Computed values

hcp Y in P63/mmc by r2SCAN (remark: without LO-TO splitting) => maximum zone-center phonon frequency (no LO-TO splitting) 159 cm-1
GeSiW in P4mm, No. 99 by LDA => E_form -0.19 eV atom⁻¹
Ni-Hg compound NiHg₄ in Im3̄m, No. 229 by PBEsol (remark: without LO-TO splitting) => maximum zone-center phonon frequency (no LO-TO splitting) 222 cm-1
Ta₅MoC₆ (tantalum molybdenum carbide) in P3̄m1, No. 164 by PBE => calculated VBM–CBM gap 0.00 eV
1T-HfSe2 in P-3m1, +0.75% biaxial strain in the (0001) plane by SevenNet-0+D3(BJ) (machine-learned potential) => E_strain 1.020 meV atom⁻¹, avg. in-plane stress (+ = tension) 0.896 GPa
Zr₃MoC₄ (zirconium molybdenum carbide) in C2/m, No. 12, +1.5% [001] uniaxial strain by MACE-MPA-0 (machine-learned potential) => average volume per atom 12.4 Å3/atom
fluorite-type cobalt disilicide, biaxially strained by -2.25% in the (111) plane by PBEsol (remark: without LO-TO splitting) => maximum zone-center phonon frequency (no LO-TO splitting) 369 cm-1
La₂Ru₃Fe₃Si₄ (lanthanum ruthenium iron silicide) in P2/m, No. 10 by PBEsol => shortest La nearest-neighbour distance 3.126 Å, distance from lanthanum to the furthest atom in its first coordination sphere 3.632 Å
In₂GaAl₂P₅ (indium gallium aluminum phosphide) in R3m, No. 160 by r2SCAN => calculated VBM–CBM gap 1.55 eV
Pt₇Sb (platinum antimonide) in Fm3̄m, No. 225 by PBEsol => density 19.72 g/cm^3, mean NN distance 2.808 Å, unit-cell edge length a 7.942 Å, ⟨d⟩ from the Sb site to its 12 NNs 2.808 Å
Ti2SiGe in Pmmm by r2SCAN => average volume per atom 15.2 Å3/atom
ScB5N6 in Cm by LAK => mh* (harmonic average over directions) 2.140 m_e
TaSnS₄ (tantalum tin sulfide) in P2/m, No. 10 by LDA => electronic density of states at the Fermi level N(EF) 0.481 states/eV per atom
bismuth antimonate (BiSbO₄) in Cmmm, No. 65, +2.4% strain along the [010] axis, no transverse cell relaxation by RPBE+D3 => calculated VBM–CBM gap 0.80 eV
Fe-Pd compound FePd₃ in P4/mmm, No. 123 by EAM (force field) (remark: not the ground state) => Hill-averaged shear modulus GH 54.06 GPa, Hill-averaged Young's modulus 147.9 GPa, second-order elastic constant C11 280.6 GPa, second-order elastic constant C12 124.3 GPa, second-order elastic constant C13 166.3 GPa, second-order elastic constant C33 209.2 GPa
Ir-Pt-Cu-Al compound IrPtCu₂Al₈ in C222, No. 21 by MACE-MPA-0 (machine-learned potential) => compression modulus 149 GPa